## HfTa2V6 (space group P-3m1)
PBE results
mass density: 10.05 g/cm³
energy above the convex hull of competing phases: 24 meV atom⁻¹
atomisation energy per atom: 6.17 eV per atom
density of states at the Fermi level: 1.92 per eV per atom